- Ti3Rh5 [Pbam, No. 55], r²SCAN geometry, c < a < b setting: r²SCAN + Boltzmann transport with a constant mean free path (remark: this method missed its lab check) ordinary Hall effect (OHE) coefficient in a weak a-axis magnetic field at 295 K (negative for electrons) 4.47 ×10⁻¹⁰ m³/C, weak-field ordinary Hall coefficient at 295 K with the magnetic field along the b axis 1.04 ×10⁻¹⁰ m³/C, ordinary part of the weak-field Hall coefficient at 295 K for H//c (RH < 0 if electron-like) 5.11 ×10⁻¹⁰ m³/C, directionally averaged low-field Hall coefficient R0 at T = 295 K 3.54 ×10⁻¹⁰ m³/C
- the gas-phase reaction SiCl(CH3)3 + Si(NH2)(OSiH3)3 → Si(CH3)3(NHSi(OSiH3)3) + HCl, second reactant: a molecular model of an amino group on oxide; surface modeled: silicon oxynitride: transition-state theory with Eckart tunneling on r²SCAN-D4//ωB97X-D3(BJ) (remark: not checked against measurements) log10 of the high-pressure-limit rate constant (cm³ molecule⁻¹ s⁻¹) at 100 °C -29.5, log10 of the high-pressure-limit rate constant (cm³ molecule⁻¹ s⁻¹) at 200 °C -27.0, log10 of the high-pressure-limit rate constant (cm³ molecule⁻¹ s⁻¹) at 300 °C -25.4, log10 of the high-pressure-limit rate constant (cm³ molecule⁻¹ s⁻¹) at 400 °C -24.2
- amorphous InGaZnO4, O atom (neighbours Ga at 1.91 Å (which has 4 O), Ga at 1.98 Å (4 O), Zn at 2.15 Å (4 O), In at 2.20 Å (5 O); 3.62 Å from the defect) at an O vacancy holding one H (charge +1; as H on metal; the missing O was bonded to 1 In, 1 Ga and 2 Zn; nearest metals Ga at 1.9 Å, Zn at 2.3 Å, Zn at 2.4 Å, In at 2.5 Å and Zn at 3.2 Å): r²SCAN ΔSCF (remark: not checked against measurements; a learned potential made the glass; without the cell's charged background, about 0.2 eV higher per unit of positive charge) O 1s chemical shift in binding energy, referenced to the average of all O sites in the defect-free film 0.97 eV
- N on O's site in amorphous In-Ga-Zn oxide (In:Ga:Zn = 2:3:1), at an O site originally bonded to Ga at 1.98 Å, In at 2.14 Å, In at 2.20 Å, In at 2.28 Å, Fermi level at the conduction band minimum, against ½N2 and ½O2: HSE06 (remark: a learned potential made the glass; not checked against measurements, and a related check on crystals missed; one site in one model) E_f (q = +1) 5.22 eV, E_f (q = -1) 3.57 eV